First-principles data

DFT (r2SCAN) run on PdAgCs2Cl5 (P4/mmm, no. 123) finished: V/N = 30.0 Å^3/atom
DFT (r2SCAN) run on TiLi3KSe4 (R3m, no. 160), temperature: 600, doping: 21 finished: m*_cond (n-type, n = 10²¹ cm⁻³, T = 600 K) = 4.18 m_0, Fermi surface complexity factor at an electron concentration of 10²¹ cm⁻³ and 600 K = 1.1, doping-optimised n-type power factor along the most favourable axis at 600 K for a 10 fs scattering time = 28.2 μW/(cm K²), m*_cond (p = 10²¹ cm⁻³, T = 600 K) = 2.66 m_0, Fermi surface complexity factor at a hole concentration of 10²¹ cm⁻³ and 600 K = 1.6, doping-optimized p-type power factor along the most favorable axis at 600 K for a 10 fs scattering time = 31.8 μW/(cm K²)
hybrid DFT (HSE06) run on matlockite-type barium fluorochloride finished: theoretical bandgap energy = 6.83 eV
hybrid DFT (HSE06) run on InAgNa2F6 (R3, no. 146) finished: enthalpy of formation = -2.45 eV per atom
Boltzmann equation in r²SCAN+U run on rutile MnF2 (P42/mnm) (remark: without scattering by spins) finished: isotropically averaged lattice contribution to the thermal conductivity at 300 K (DFT+U, r2SCAN functional) = 7.27 W m⁻¹ K⁻¹, lowest directional κL at 300 K (r2SCAN+U, phonon BTE) = 6.32 W m⁻¹ K⁻¹ [measured: thermal conductivity = 7.7 W/(m K) (single crystal, along a, 300 K)]
DFT (r2SCAN) run on Na4MgCr3O12 (Ia-3) finished: theoretical bandgap energy = 2.95 eV
r²SCAN+rVV10 run on ZnBa2P2 (Ibam, no. 72) finished: enthalpy of formation = -1.11 eV per atom
DFT (r2SCAN) run on LaCa2SbO6 (Pc, no. 7) finished: bulk modulus = 135 GPa
r²SCAN+rVV10 run on Te (Pm-3m) finished: net magnetization = 0.00 μB/atom
DFT (r2SCAN) run on PdLi2Sb (F-43m, no. 216) finished: smallest principal plasma frequency ħω_p = 6.01 eV, solar absorptance of a flat surface = 36 %, localised surface plasmon Q factor (−ε1/ε2) for 250 nm light = 0.35, power reflection coefficient at 250 nm = 47 %, daylight transmittance at a film thickness of 10 nm = 88 %, 250 nm reflectivity contrast between light polarizations = 0 points
r²SCAN with independent particles and HSE06's gap run on NbKO2 (P-6m2, no. 187) finished: variation of the optical absorption onset with polarisation = 0.92 eV
DFT (r2SCAN) run on TaNa3Se4 (I-43m, no. 217) finished: calculated density = 4.51 g/cm^3, E_compound − E_competing phases = 29 meV atom⁻¹, cohesive energy (E_coh) = 3.82 eV per atom
r²SCAN+rVV10 run on HfRb2S3 (Cmcm, no. 63) finished: V/N = 30.0 Å^3/atom
DFT (r2SCAN) run on InCu3Pd4 (I4/mmm, no. 139) finished: resistivity ρ at 300 K = 3.9 μΩ·cm
DFT (r2SCAN) run on NaAl(SO4)2 (sodium aluminum sulfate) (P-4, no. 81) finished: enthalpy of formation = -1.91 eV per atom
phonons alone in r²SCAN, at 300 K run on CdAgY2 (P4/mmm, no. 123) finished: electron mean free path λ at 300 K (r2SCAN) = 4.3 nm